Calculated properties

PET-MAD-S 1.6+D3(BJ) (machine-learned potential) gives Na2PdCl6 (space group R-3) a G_Hill of 10.90 GPa, a polycrystalline Young's modulus (Hill) of 27.68 GPa, a c11 of 41.42 GPa, a c12 of 14.82 GPa, a c13 of 11.96 GPa and a c33 of 25.69 GPa.
PET-OMat-S (machine-learned potential) gives MgAgSr2 (space group P21/m) a volume of 35.8 Å^3/atom.
HSE06 gives Ga2Al2BaO7 (space group P63/m) (under 6 GPa) a calculated bandgap of 6.07 eV.
r2SCAN+rVV10 predicts that Ni2FeTa (space group P4/mmm) has an E_f of -0.13 eV atom⁻¹.
optPBE-vdW gives LiCa2AgCl6 (space group R3) (+2% biaxial strain in the (0001) plane, other dimensions held) a direction-averaged hole mass mh (harmonic mean) of 3.162 mₑ, an elastic strain energy of 3.227 meV atom⁻¹ and a half-trace of the in-plane stress tensor (compression negative) of 1.114 GPa.
HSE06 predicts that SnSc5ZrMg (space group Amm2) has an E_f of -0.21 eV atom⁻¹.
PET-OMat-S (machine-learned potential) predicts that CaMgSb (space group I4/mmm) has a lowest zone-center optical phonon frequency (negative if imaginary) of 74.00 cm^-1.
PBEsol predicts that RbGeTe2 (space group I4/mcm) has an E_f of -0.46 eV atom⁻¹.